formula	space group	system	functional	remark	result
Nb2Cr3Si	P6_3/mmc, #194	neutral chromium-on-niobium antisite (Cr(Nb)), relative to the pure elements, supercell of 36 atoms	LDA	doubtful: it includes the strain energy of another functional's geometry	formation energy 1.67 eV
SrIrZn2	R-3m	(11-20) surface, 8.6 Å film	HSE03	doubtful: it includes the strain energy of another functional's geometry	surface energy 0.98 J/m2
BaTlAs	P3m1, #156	substitutional platinum impurity at the thallium site (Pt(Tl)), 1/9 substitution	HLE16	-	calculated widest gap near the Fermi level 1.032 eV; calculated gap between filled and empty levels 0.000 eV
wurtsalt ZnZrN2(11-20) surface	-	t_film = 9.8 Å	LDA	-	electron affinity 2.56 eV
Ru6IrAg	P4/mmm, #123	neutral vacancy on the iridium sublattice (V(Ir)), 32-site supercell	r2SCAN	-	density of states within about 0.4 eV of the Fermi level 1.294 states/eV per atom
Fr2Te3(110) surface	Cmc2_1, #36	t_film = 13.9 Å	HSE12	-	calculated smallest direct gap 1.837 eV
WCl3Br	C2/m, #12	substitutional selenium impurity at the bromine site (Se(Br)), 1/6 substitution	LDA	doubtful: it includes the strain energy of another functional's geometry	substitution energy 1.31 eV
WC-type ruthenium monoboride	-	substitutional lithium impurity at the ruthenium site (Li(Ru)), 1/18 substitution	r2SCAN+SOC	doubtful: it includes the strain energy of another functional's geometry	substitution energy 2.33 eV
UCu2P2(11-20) surface	P-3m1, #164	t_film = 5.8 Å	PBEsol+D3(BJ)-ATM	-	density of states within about 0.2 eV of the Fermi level 0.993 states/eV per atom; spin polarisation near the Fermi level 96.21 %; largest spin moment on one atom 1.996 μB
Ag3Cu4	I4/mmm	-	r2SCAN	-	lattice constant a 2.863 Å; lattice constant c 23.85 Å; density 9.816 g/cm³; mean distance to the nearest neighbour 2.584 Å; shortest distance between two atoms 2.461 Å
Zr2Ni4ZnAl(10-10) surface	P-3m1, #164	t_film = 3.5 Å	HISS	-	calculated band gap 0.00 eV
K2CdSnS4(001) surface	I-42m, #121	t_film = 10.1 Å	HSE06	-	mean distance to the nearest neighbour 2.613 Å; distance between the film's outermost nuclei 9.478 Å; shortest distance between two atoms 2.367 Å
CoPt2(10-10) surface	P-62m, #189	t_film = 6.3 Å	PBEsol	-	surface energy 2.09 J/m2
SrIrNiZn	-	slab model of the (11-20) surface, thickness of about 8 Å, with substitution of the outermost Ir by Ru	vdW-DF2	-	density of states within about 0.2 eV of the Fermi level 0.892 states/eV per atom; spin polarisation near the Fermi level -19.27 %; largest spin moment on one atom 0.399 μB
Cu2InAlS4	I-42m, #121	-	WC	doubtful: it includes the strain energy of another functional's geometry	formation energy -0.68 eV/atom
InGa5As4Sb2	Pmm2, #25	substitutional silicon impurity at the gallium site (Si(Ga)) (site 3 of 5), 1/10 substitution	SevenNet-0 (machine-learned potential)	-	substitution energy 0.75 eV